Calculated properties

Q: What does GAM give for Be2Ge2PAs3 in C2?
A: The cell volume per atom is 20.1 Å3/atom.

Q: What does HSE give for SrPdIn₄ in Cmcm?
A: The cell volume per atom is 24.8 Å3/atom.